Computed values

Task: estimate the r2SCAN meta-GGA result for an O atom (bonded to 2 In and 2 Zn; 3.79 Å from the defect) at interstitial H (charge -1; as a hydroxyl; nearest metals Zn at 2.3 Å, In at 2.6 Å, Zn at 2.9 Å, In at 2.9 Å and Ga at 2.9 Å) in amorphous InGaZnO4 of low density (5.53 g/cm³) (remark: not checked against measurements; a learned potential made the glass; metals trap two of the electrons, and in HSE06 such forms are almost never as stable as charge +1; without the cell's charged background, about 0.2 eV higher per unit of positive charge; with the core hole its sign may differ).
Answer: O 1s BE shift (initial state only) vs. mean O BE of the defect-free film 0.08 eV and initial-state O 1s core-level shift (CLS) from the same atom's binding energy in the pristine structure -0.29 eV

Task: estimate the optB88-vdW//r2SCAN+rVV10 result for the reaction O-H* + Mo(NtBu)2(NMe2)2 → O-Mo(NtBu)(NHtBu)(NMe2)2* (Mo(NtBu)2(NMe2)2 = bis(tert-butylimido)bis(dimethylamido)molybdenum) on amorphous SiO2 surface with an OH density of 4.1 nm⁻² (cell footprint 1.45 nm²) (remark: r2SCAN+rVV10 missed its lab check on barriers; a lower path may exist; one patch of a glass that a learned potential made; the reference surface relaxed to a lower form; the slab has a lower form).
Answer: apparent barrier (transition state vs. separated reactants) -1.59 eV